DFT results

Zr4Te3S (P-6m2) was studied in DFT (r2SCAN), where its atomic volume equals 23 A^3/atom.